Compound & Symmetry & Case & Method & Remark & Result & expt. \\
\hline
Pd6Sn2Si & P-62m & (10-10) surface, 12.0 Å film & r2SCAN meta-GGA & - & density of states within about 0.2 eV of the Fermi level 0.295 states/eV per atom & - \\
Ra$_2$CaPtO$_6$ & Fm$\bar{3}$m, #225 & - & DFT (PBEsol) & - & density of states within about 0.4 eV of the Fermi level 0.635 states/eV per atom & - \\
Y$_2$ScAs$_2$ & P4/mbm, #127 & substitutional antimony impurity at the arsenic site, 1-in-12 replacement & HSE06 hybrid DFT & doubtful: it includes the strain energy of another functional's geometry & substitution energy 0.93 eV & - \\
RuCo$_3$Si$_8$ & Fmmm, #69 & neutral antisite ruthenium on the silicon sublattice, 24-atom supercell, elemental reference states & DFT (PBEsol) & - & defect formation energy 0.89 eV & - \\
Ag2ZnGeTe4 & I-42m & - & DFT (PBEsol) & - & density of states within about 0.4 eV of the Fermi level 0.219 states/eV per atom & - \\
Ru$_3$Ir$_2$ & P$\bar{6}$m2, #187 & - & vdW-DF3-opt1 & - & density of states within about 0.4 eV of the Fermi level 0.906 states/eV per atom & - \\
Mg3N2 & R-3c & - & r²SCAN+D3(BJ) & - & computed smallest direct gap 1.910 eV & Mg3N2 (anti-bixbyite, Ia-3): band gap 2.8 eV \\
TiAu2Ga & P4/mmm & - & HSE06 hybrid DFT & - & volume 17.0 Å³ per atom & - \\
Ag$_4$Zn$_5$ & I4/mmm, #139 & substitutional nickel impurity at the zinc site (next to 4 Ag and 8 Zn), 1-in-15 replacement & HSE06 hybrid DFT & - & density of states within about 0.4 eV of the Fermi level 0.232 states/eV per atom & - \\
KNbO$_3$ & Pm, #6 & substitutional lanthanum impurity at the potassium site, 1-in-6 replacement & r2SCAN meta-GGA & doubtful: it includes the strain energy of another functional's geometry & substitution energy -3.37 eV & - \\
RaBe$_2$P$_2$ & I4/mmm, #139 & (100) surface plane, 11.3-Å-thick slab & BEEF-vdW & - & electron affinity 3.59 eV & - \\
Ca$_2$PN$_3$ & Cmce, #64 & (001) surface plane, 11.2-Å-thick slab & HISS & - & computed band gap 3.93 eV & - \\